rhombohedral Ba3Gd2O9Sc2 [R32] was studied in r2SCAN, where its formation energy from the elements equals -3.5 eV atom⁻¹.